Formula	System	Functional	Remark	Defect transition level (+1/0) above EV of In₀.₅Ga₀.₅As [eV]	Defect transition level (+1/-1) above EV of In₀.₅Ga₀.₅As [eV]
missing arsenic atom with 2 added fluorine atoms near the interface of Al₂O₃ with the cation-terminated In₀.₅Ga₀.₅As(001) substrate	2.0 Å into the In0.5Ga0.5As from interface 1, the upper cation-terminated (001) face of In0.5Ga0.5As against Al2O3	HSE06	one site in one model; one charge is only metastable; this method missed its lab check	1.24	0.80